{"formula": "Na5Sm4Si4O16F", "sg": "I-4", "xc": "r²SCAN", "C11 [GPa]": 164, "C12 [GPa]": 84.0, "C13 [GPa]": 74.3, "C33 [GPa]": 190, "C44 [GPa]": 52.7, "C66 [GPa]": 42.3}
{"formula": "tetragonal AgCd2GaO4 (silver cadmium gallium oxide)", "sg": "I-42m, tetragonal", "xc": "r²SCAN", "Pugh's ratio B/G": 6.06, "speed of longitudinal sound waves [km/s]": 4.41, "shear wave velocity [km/s]": 1.62, "mean sound speed [km/s]": 1.84, "Debye temperature (ΘD) [K]": 223, "κL,min [W/mK]": 0.71}
{"formula": "monoclinic Sc4Sb2AsTe", "sg": "P2/m, monoclinic", "xc": "r²SCAN", "ΔHf [eV per atom]": -1.29}
{"formula": "Pr2Rh3Ge", "sg": "R-3m", "xc": "r²SCAN", "real part of the dielectric function at 633 nm": -2.1, "imaginary part of the dielectric function at 633 nm": 25}